Simulation summary

Crystal	Space group	System	Method	Remark	Result
Sc4ZrNi5	P4/mmm, No. 123	-	r²SCAN+rVV10	-	DOS near EF (about ±0.2 eV) 0.747 states/eV per atom
iridium monoboride	P-6m2, No. 187	(11-20) slab, t_film = 13.6 Å	DFT (r2SCAN)	-	DOS near EF (about ±0.2 eV) 0.413 states/eV per atom
Mg4ScZn5	P4/mmm, No. 123	(110) slab, t_film = 9.2 Å	DFT (r2SCAN)	-	DOS near EF (about ±0.2 eV) 0.419 states/eV per atom
NbWS3Se	Pm	-	r²SCAN+D3(BJ)	-	DOS near EF (about ±0.2 eV) 0.389 states/eV per atom
Y2CuAl3	P63/mmc, No. 194	(10-10) slab, t_film = 4.8 Å	r²SCAN+D3(BJ)-ATM	-	DOS near EF (about ±0.2 eV) 0.855 states/eV per atom
SrMg2Y	P4/mmm, No. 123	-	hybrid DFT (HSE06)	-	DOS near EF (about ±0.2 eV) 0.810 states/eV per atom; mean magnitude of the group velocity on the Fermi surface 3.766 10⁵ m/s
AgCu4	P4/nmm, No. 129	(001) slab, t_film = 17.1 Å	DFT (PBEsol)	-	DOS near EF (about ±0.2 eV) 0.301 states/eV per atom
TiNb3C3	R3m, No. 160	(11-20) slab, t_film = 7.7 Å	TM	-	DOS near EF (about ±0.2 eV) 0.677 states/eV per atom
Y3C2	-	(11-20) film, thickness ≈ 7 Å, Lu substituted for the outermost Y	rev-vdW-DF2	-	DOS near EF (about ±0.2 eV) 0.405 states/eV per atom
V5MoMn4	P4/mmm, No. 123	(110) slab, t_film = 8.1 Å	r²SCAN+rVV10	-	DOS near EF (about ±0.2 eV) 0.863 states/eV per atom
Sr2CaMg3	P4/mmm, No. 123	(110) slab, t_film = 5.7 Å	HSEsol	-	DOS near EF (about ±0.2 eV) 0.814 states/eV per atom
Ir2Co5	R-3m, No. 166	-	DFT (PBEsol)	-	DOS near EF (about ±0.2 eV) 1.292 states/eV per atom; near-EF spin polarization -26.06 %; GH 140.8 GPa; Hill-averaged Young's modulus 357.2 GPa; elastic modulus C11 510.1 GPa; elastic modulus C12 178.9 GPa
RuIr8	-	(110) film, thickness ≈ 12 Å, indexed as {100} in the underlying cubic cell, Ni substituted for the outermost Ir	DFT (r2SCAN)	-	DOS near EF (about ±0.2 eV) 1.138 states/eV per atom
MgCu2In	-	(110) film, thickness ≈ 11 Å, Zn substituted for the outermost Cu	hybrid DFT (HSE06)	doubtful	DOS near EF (about ±0.2 eV) 0.254 states/eV per atom
Ir4CoAl5	P4/mmm	(101) surface, 11.6 Å film	hybrid DFT (HSE06)	-	DOS near EF (about ±0.2 eV) 0.228 states/eV per atom; near-EF spin polarization 1.66 %; largest local spin magnetic moment μ_spin 1.217 μ_B
NbV3Te8	R-3m, No. 166	sheet, number of layers: 1	r²SCAN+D3(BJ)	-	DOS near EF (about ±0.2 eV) 0.600 states/eV per atom; near-EF spin polarization 44.36 %; largest local spin magnetic moment μ_spin 1.692 μ_B
Ru3Co2Cu	Amm2	(010) surface, 3.9 Å film	DFT (r2SCAN)	doubtful	DOS near EF (about ±0.2 eV) 0.949 states/eV per atom; near-EF spin polarization -8.48 %; largest local spin magnetic moment μ_spin 2.092 μ_B
W4Mo	I4/m	(100) surface, 7.0 Å film	hybrid DFT (HSE06)	-	DOS near EF (about ±0.2 eV) 0.705 states/eV per atom
Ti3RhPt2	-	(110) film, thickness ≈ 8 Å, indexed as {110} in the underlying tetragonal cell, Au substituted for the outermost Pt	hybrid DFT (HSE06)	-	DOS near EF (about ±0.2 eV) 0.824 states/eV per atom
MgYNiCu	F-43m, No. 216	(110) slab, t_film = 9.2 Å	r²SCAN+rVV10	doubtful: the k-mesh, or the interpolation on it, may be too coarse	DOS near EF (about ±0.2 eV) 0.708 states/eV per atom
NbWGe4	C2/m, No. 12	(110) slab, t_film = 6.2 Å	DFT (PBEsol)	-	DOS near EF (about ±0.2 eV) 0.619 states/eV per atom
V2AlC	-	(11-20) film, about 7 Å thick (on the ordered crystal's own axes), with In for the outermost Al	hybrid DFT (HSE06)	-	DOS near EF (about ±0.2 eV) 0.339 states/eV per atom
ZnAl3	P4/mmm	(110) surface, 8.0 Å film	r²SCAN+D3(BJ)-ATM	-	DOS near EF (about ±0.2 eV) 0.413 states/eV per atom
Sc3Mn2PdGe3	Amm2, No. 38	(010) slab, t_film = 22.5 Å	HSE03	not the ground state	DOS near EF (about ±0.2 eV) 0.353 states/eV per atom; near-EF spin polarization 13.03 %; largest local spin magnetic moment μ_spin 4.123 μ_B